## palladium (Pd) in Fm-3m, slip by 1/2[110] on the (001) plane
r²SCAN results
modulus of the Burgers vector for this slip: 2.765 Å

## single gas-phase pair of neutral Ni and Zr atoms, ΔE = E<sub>pair</sub> − ΣE_atom, lowest electronic state identified
scalar-relativistic MP2 results
remark: not checked against measurements
interatomic potential at 0.7 Å: 538.4 eV
interatomic potential at 0.8 Å: 298.8 eV
interatomic potential at 1.2 Å: 33.97 eV

## Hf(N(CH3)2)3Cp(NH) adsorbed on Hf/N-terminated HfN(100)
rev-vdW-DF2 results
remark: this method missed its lab check
E<sub>f</sub> (vs. Hf(s), CH<sub>4</sub>(g), NH<sub>3</sub>(g), H<sub>2</sub>(g)): 4.56 eV

## 4H-SiC(0001), with one H on each top Si atom, after adsorbing 1.0 HCl per nm², removal of one surface atom as SiCl(g), 0.98 nm² cell
HSE06//r²SCAN+rVV10 results
remark: not checked against measurements; a rebuilt layer, which a real surface needn't reach; an upper bound; on the hexagonally stacked one of this polytype's two terraces
lowest-energy removal cost among the sites examined, any ligands taken off the surface: 9.36 eV

## amorphous Al2O3 with 7.2 OH per nm², tetrakis(dimethylamido)molybdenum adsorbed on a full inhibitor layer of aniline (bound by aniline + OH* → C6H6N* + H2O; 4.5 per nm²), less one molecule per cell,, 1.11 nm² cell, gas at 10 Pa
transition-state theory on HSE06-D3(BJ)//r²SCAN+rVV10 results
remark: not checked against measurements; one patch of a glass that a learned potential made; the slab has a lower form; with estimated vibrations
log₁₀ of the equilibrium fractional surface coverage of the undissociated molecule at 250 °C, reactions excluded: -8.0

## P63mc 4H-SiC with 2.08% Al occupancy of the Si sublattice (1.0×10²¹ cm⁻³), periodic array of neutral dopants, site beside 4 C (hexagonal), at the undoped r2SCAN lattice, site symmetry 3m
r²SCAN results
remark: the same calculation in HSE06 missed its lab check; another form is close in energy, and other methods may prefer it
relative SOC shift of the hole optical mass in the pristine crystal under equivalent rigid-band hole doping: 0.0 %

## gas-phase reaction e + NCO → CO + N⁺ + 2e, parent molecule: the neutral radical of the isocyanato ligand
PBE0-D3(BJ)//ωB97X-D3(BJ) results
remark: not checked against measurements
thermodynamic threshold (T = 0 K): 17.56 eV

## gas-phase dissociative ionization e⁻ + SiMe(OH)3 → Si(OH)3 + CH3⁺ + 2 e⁻
ωB97M-V//ωB97X-D3(BJ) results
remark: not checked against measurements
thermodynamic threshold (T = 0 K): 13.95 eV

## aluminum (Al) in Fm-3m, decohesion at a (111) layer of lead atoms substituting for aluminum, 3.63 Pb atoms/nm² (1 per 4 primitive surface cells), charge-neutral supercell, cleaved between atomic layers 2.30 Å apart
RPBE on rescaled r²SCAN geometries results
remark: not checked against measurements
relaxed work of separation W<sub>sep</sub> (both surfaces combined): 0.434 J m-2

## single gas-phase pair of neutral O and Ni atoms, μ < 0 if Ni is δ−, lowest-energy electronic solution found
scalar-relativistic r²SCAN results
dipole moment at a separation of 0.125 Å: -0.28 D
dipole moment at a separation of 0.15 Å: 0.76 D
dipole moment at a separation of 0.2 Å: 1.47 D
dipole moment at a separation of 0.25 Å: 1.25 D
dipole moment at a separation of 0.3 Å: 0.73 D
dipole moment at a separation of 0.35 Å: 0.11 D

## pseudomorphic Nb/Pt(110)
GGA-PBEsol results
remark: the same calculation in r2SCAN+rVV10 missed its lab check on wetting; the program warned about an electronic state
adsorption energy per atom of the first monolayer, free-atom reference (positive = exothermic): 8.60 eV

## surface reaction CH<sub>3</sub>N(CH<sub>2</sub>)CH<sub>2</sub>CHN(C)CH<sub>3</sub>_ads → CH<sub>3</sub>N(C)CHCH<sub>2</sub>N(CH<sub>2</sub>)CH<sub>2</sub>_ads + H_ads on CoAl(110), Al/Co termination
r²SCAN+rVV10//rev-vdW-DF2 results
remark: the same calculation in rev-vdW-DF2 missed its lab check; the slab's lower magnetic state isn't used
activation barrier relative to the adsorbed reactant: 0.52 eV

## gaseous MoHCl2, name: dichlorohydridomolybdenum
ωB97X-D3(BJ) results
E<sub>ZPE</sub>: 0.222 eV

## monoclinic ZrO<sub>2</sub> of space group P21/c doped with Gd at a 6.25% cation-site fraction and F at a 3.12% anion-site fraction, relaxed lattice parameters and positions (zero stress), one Zr<sub>30</sub>Gd<sub>2</sub>O<sub>62</sub>F<sub>2</sub> SQS, no configurational averaging
GGA-PBEsol results
remark: not checked against measurements
shortest pseudocubic lattice parameter: 5.160 Å
second-longest pseudocubic lattice parameter: 5.222 Å
longest pseudocubic lattice parameter: 5.326 Å

## Ta at the (11-21)[1-100] symmetric tilt grain boundary of hcp Ru, solute at the most compressed Ru site of the GB, 1 atom per 0.84 nm²
r²SCAN results
remark: this method missed its lab check
solute binding energy relative to a substitutional site in bulk Ru, negative if bound: -0.09 eV

## the gas-phase dissociation InMe2(dmae)⁺ → InMe2 + dmae⁺ (rearranged), dmae: 2-dimethylaminoethoxo
ωB97M-V//ωB97X-D3(BJ) results
remark: not checked against measurements
dissociation energy (T = 0 K): 1.13 eV